Task: estimate the HSE06 result for Mo2NbSe2Te4 (P3m1, No. 156) (-3% biaxial strain in the (0001) plane).
Answer: computed energy gap 0.00 eV

Q: What does HSE06 give for Ga4Au2Sc (R-3m, No. 166)?
A: The computed energy gap is 0.00 eV.

Task: estimate the r2SCAN result for Co5Cr (P4/mmm, No. 123).
Answer: computed energy gap 0.00 eV

Q: What does HSE06 give for AuLaBaO4 (I4mm, No. 107) (on the lattice of BaLaCuO4) (remark: doubtful: it relaxed to a cell whose proportions differ from the given one's by over 8%)?
A: The computed energy gap is 0.00 eV.